{"compound": "Cd2Hg2MgTe5", "space_group": "Imm2", "method": "optB88-vdW", "calculated band gap [eV]": 0.37}
{"compound": "Fr2NiH3F", "space_group": "Fmm2", "method": "r2SCAN", "calculated band gap [eV]": 1.72}
{"compound": "GaNiTa", "system": "(110) thin film, around 12 angstroms thick, outermost gallium swapped out for tin", "method": "HSE06", "calculated band gap [eV]": 0.00}
{"compound": "Ni2Ge3O8", "space_group": "C2/m", "system": "(110) surface, 4.9 Å film", "method": "HSE06", "calculated band gap [eV]": 3.54}
{"compound": "BrHIn(001) surface", "space_group": "C2/m", "system": "d_slab = 8.9 Å", "method": "HSE06", "calculated band gap [eV]": 3.22}
{"compound": "CNNi3", "space_group": "Cmcm", "method": "AM05", "calculated band gap [eV]": 0.00}
{"compound": "AlGa2Sr2(010) surface", "space_group": "C2/m", "system": "d_slab = 6.9 Å", "method": "PBEsol", "calculated band gap [eV]": 0.00}
{"compound": "IrSiTe", "space_group": "P21/c", "method": "HSE06", "calculated band gap [eV]": 1.63}
{"compound": "Cd2Hg3S2Te3(11-20) surface", "space_group": "R3m", "system": "d_slab = 4.4 Å", "method": "HISS", "calculated band gap [eV]": 2.54}
{"compound": "PtTe6V2", "space_group": "C2/m", "system": "free-standing 2D crystal, 2 layers thick", "method": "HSE06+D3(BJ)", "calculated band gap [eV]": 0.00}
{"compound": "GeHfTi(001) surface", "space_group": "I4/mmm", "system": "d_slab = 14.7 Å", "method": "PBEsol", "calculated band gap [eV]": 0.00}
{"compound": "V5Cr4Zn", "space_group": "P4/mmm", "system": "(101) surface, 8.6 Å film", "method": "HSE06", "calculated band gap [eV]": 0.00}
{"compound": "BaRu2Ge2", "space_group": "Fddd", "system": "(100) surface, 11.0 Å film", "method": "AM05", "calculated band gap [eV]": 0.00}
{"compound": "ZrCoGe", "space_group": "P4/nmm", "method": "r²SCAN+SOC", "calculated band gap [eV]": 0.00}
{"compound": "C5Hf3NbV", "system": "(010) thin film, thickness ≈ 9 Å, indices referred to the ordered cell", "method": "HSE06", "calculated band gap [eV]": 0.00}
{"compound": "Fe3V3W2Zr4", "space_group": "R-3m", "method": "BEEF-vdW", "calculated band gap [eV]": 0.00}